Within ωB97M-V//ωB97X-D3(BJ), the gas-phase dissociation ZrCl2(NMe2)⁻ → ZrCl(NMe2) + Cl⁻ (remark: not checked against measurements; a ground state's spin is unsure) is found to have a dissociation energy at 0 K of 2.73 eV.